{"compound": "α-cristobalite SiO2(101) with 4.9 single silanols per nm²", "system": "reaction O-Co(C5H5)* + N2H4 → O-Co(NHNH2)* + CpH (co-reactant's ligand exchange; following O-H* + CoCp2 → O-Co(C5H5)* + CpH; the grafted Co is bonded to one O and one OH of the surface), 1.63 nm² cell", "method": "HSE06-D3(BJ)//r2SCAN+rVV10", "remark": "not checked against measurements; its electronic state is in doubt; other bonds change too; the reference surface isn't in its lowest form", "reaction energy ΔE, separated reactants → separated products [eV]": 0.09, "product desorption energy [eV]": 0.12}
{"compound": "the reaction BH3* → BH2* + H* on Mo(110) precovered with 2.7 N(CH3)2 per nm²", "system": "1.12 nm² cell", "method": "rev-vdW-DF2", "remark": "not checked against measurements", "ΔE_rxn (species adsorbed separately) [eV]": -0.27}
{"compound": "the reaction Al(CH3)3F* + ZrF3* → Al(CH3)2F* + Zr(CH3)F3* on Al-terminated D023-ZrAl3(110)", "method": "optB88-vdW//rev-vdW-DF2", "remark": "this method puts whole depositions too far uphill", "ΔE_rxn (species adsorbed separately) [eV]": -0.98}
{"compound": "the reaction RuH(PF3)3* → RuH(PF3)2* + PF3* on Al/Ru-terminated RuAl(110)", "method": "RPBE//rev-vdW-DF2", "remark": "this method puts whole depositions too far uphill", "ΔE_rxn (species adsorbed separately) [eV]": -0.54}
{"compound": "reaction MoO₂Br₂* + Si* → MoO₂Br* + SiBr* on Mo/Si-terminated tetragonal MoSi₂(110)", "method": "optB88-vdW//rev-vdW-DF2", "remark": "this method puts whole depositions too far uphill", "ΔE_rxn (species adsorbed separately) [eV]": 0.51}
{"compound": "decomposition of SiH₂Cl₂* to SiHCl₂* + H* over Ni/Si-terminated NiSi(111) in the presence of coadsorbed CO (8.6 nm⁻²)", "system": "1.16 nm² cell", "method": "optB88-vdW//rev-vdW-DF2", "remark": "not checked against measurements; the surface itself rearranges; the layer rearranges into a higher form than its reference, and a lower one may exist", "ΔE_rxn (species adsorbed separately) [eV]": -0.08}
{"compound": "surface reaction cyclo[CH(SiI₂)CHCHCHCH](ads) → cyclo[CH(SiI)CHCHCHCH](ads) + I(ads) on CoSi₂(110) with mixed Co/Si termination", "method": "r2SCAN+rVV10//rev-vdW-DF2", "remark": "not checked against measurements", "ΔE_rxn (species adsorbed separately) [eV]": -0.27}
{"compound": "reaction Rh(cod)(Cp)* → Rh(cod)* + (Cp)* on Rh(100)", "system": "cod: 1,5-cyclooctadiene", "method": "optB88-vdW//rev-vdW-DF2", "remark": "this method puts whole depositions too far uphill", "ΔE_rxn (species adsorbed separately) [eV]": -2.57}
{"compound": "reaction Hf(N(CH3)2)4(NH2)* + H* → Hf(N(CH3)2)3(NH2)* + HN(CH3)2* on Hf/N-terminated HfN(100)", "method": "r2SCAN+rVV10//rev-vdW-DF2", "remark": "this method puts whole depositions too far uphill", "ΔE_rxn (species adsorbed separately) [eV]": 0.33}
{"compound": "H-terminated Ge(110) except at the reaction site", "system": "reaction I* + H* → HI(g) (recombinative desorption) at two top atoms that face each other across a trough (Ge-I and Ge-H), 1.36 nm² cell", "method": "rev-vdW-DF2//r2SCAN+rVV10", "remark": "not checked against measurements", "reaction energy to the separated products [eV]": 2.41}
{"compound": "reaction SiH3CH3* → CH3* + SiH3* on Si-terminated PtSi(011) (axes b < a < c) precovered with 17.7 Pt per nm²", "system": "1.58 nm² cell", "method": "rev-vdW-DF2", "remark": "not checked against measurements; an adsorbed state may be short-lived; it may split as it lands; a bond is so stretched that an adsorbate may be little more than its pieces", "ΔE_rxn (species adsorbed separately) [eV]": -1.31}
{"compound": "CH₃CH₂OH* dissociation to CH₃CH₂O* + H* on F/Ru(0001) with 11.8 F atoms/nm²", "system": "1.02 nm² cell", "method": "rev-vdW-DF2", "remark": "not checked against measurements", "ΔE_rxn (species adsorbed separately) [eV]": 0.97}
{"compound": "dissociation of SiH₃Cl* into SiH₃* and Cl* on the Si-terminated Mo₃Si(110) surface precovered with 8.9 Si atoms/nm²", "system": "1.35 nm² cell", "method": "optB88-vdW//rev-vdW-DF2", "remark": "not checked against measurements", "ΔE_rxn (species adsorbed separately) [eV]": -0.78}
{"compound": "H-terminated 4H-SiC(0001) (one H per surface Si atom)", "system": "etch step (*C)3Si• + XeF2(g) → (*C)3SiF + XeF(g) (the dangling bond taking F from XeF2), 0.98 nm² cell", "method": "RPBE//r2SCAN+rVV10", "remark": "not checked against measurements; on the hexagonally stacked one of this polytype's two terraces", "overall reaction energy (isolated reactants to isolated products) [eV]": -3.63, "reaction energy ΔEr (free reactants to adsorbed products, desorption excluded) [eV]": -3.60, "desorption energy of the gas-phase product [eV]": -0.04}
{"compound": "the reaction TiI2* → TiI* + I* on Si/Ti-terminated Ti5Si3(0001)", "method": "RPBE//rev-vdW-DF2", "remark": "this method puts whole depositions too far uphill; the program warned about an electronic state", "ΔE_rxn (species adsorbed separately) [eV]": -0.43}
{"compound": "reaction Ni(Me-amd)* → Ni* + Me-amd* on Al-terminated Ni2Al3(10-11)", "system": "Me-amd: N,N'-dimethylacetamidinate", "method": "optB88-vdW//rev-vdW-DF2", "remark": "this method puts whole depositions too far uphill", "ΔE_rxn (species adsorbed separately) [eV]": -0.26}